Computed values

We ran TM on Y2Co3RhB4C2 (C222) (remark: doubtful: it includes the strain energy of another functional's geometry) and found that its E_f is -0.49 eV per atom.

When rhombohedral ordered Hg0.25Zn0.75S0.75Te0.25 (R3m) is calculated with LDA (remark: doubtful: it includes the strain energy of another functional's geometry), the E_f is -0.54 eV per atom.

When Li2CdGeSe3Te (Cm) is calculated with SOGGA, the E_f is -0.61 eV per atom.

When monoclinic TaPt2S6 (C2/m) is calculated with PET-OMat-S (machine-learned potential) (remark: doubtful: it includes the strain energy of another functional's geometry), the E_f is -0.50 eV per atom.

When rhombohedral B5SbAs4 (R3m) is calculated with r2SCAN-L, the E_f is 0.05 eV per atom.

We ran WC on Pb3Cd3S2Te4 (P4mm) (remark: doubtful: it includes the strain energy of another functional's geometry) and found that its E_f is -0.30 eV per atom.

When C3H6O (P21/c) is calculated with r2SCAN+D3(BJ), the E_f is -0.33 eV per atom.

We ran r2SCAN+D3(BJ) on tetragonal SrTe3 (P-421m) and found that its E_f is -0.95 eV per atom.

We ran GGA-PBEsol on tetragonal Mn8Ir (I4/mmm) (remark: not the ground state; doubtful) and found that its E_f is -0.03 eV per atom.

When cubic Mo3Ti (Fm-3m) is calculated with HSE, the E_f is -0.07 eV per atom.

We ran PET-OMat-S (machine-learned potential) on hexagonal Ag5Ta (P-62m) and found that its E_f is 0.26 eV per atom.

We ran r²SCAN on hexagonal Rh3BaGe2 (P6/mmm) and found that its E_f is -0.71 eV per atom.